DFT results

The etch step (*O)2SiF2 + HF(g) + HF(g) → (*O)SiF3 + *OH + HF(g) (HF breaking the Si-O back bond, with a second HF as the proton's relay; once the site has reacted with 1 HF) on a-SiO2 with 4.1 F atoms/nm² (at the Si that starts bonded to F at 1.56, F at 1.57, O at 1.60 and O at 1.60 Å, whose 1.60 Å bond breaks, 1.45 nm² cell) was studied in HSE06-D3(BJ)//r²SCAN+rVV10 with a ωB97M-V cluster correction (remark: not checked against measurements; one patch of a glass that a learned potential made; one site of one small amorphous model; the surface is metastable, as it has a lower form), where its co-adsorption energy of both molecules before reaction (negative if bound) equals -0.74 eV, its reaction energy (from the separated reactants to the separated products) equals -0.64 eV, its reaction energy (from the separated reactants to the adsorbed products, before desorption) equals -0.99 eV and its desorption energy of the gaseous product equals 0.35 eV.